Simulation summary

Crystal & Space group & System & Theory & I LVM energy (lowest of 3 modes, fixed host) [meV] & Energy quantum of the second-highest of the three localised iodine vibrations with the host held fixed [meV] & Highest of the three localised-mode energies of iodine (frozen host) [meV] \\
\hline
CoSi & No. 198 & I diffusing interstitially, at rest I takes a site of Si and pushes that atom out, at the highest saddle for diffusion in three dimensions, I next to 4 Co and 2 Si, host Co/Si displaced off the lattice sites & r2SCAN & 25 & 30 & 33 \\
NiSi & Pnma & I trapped at a vacancy of Si, I next to 6 Ni and 3 Si & r2SCAN & 19 & 22 & 22 \\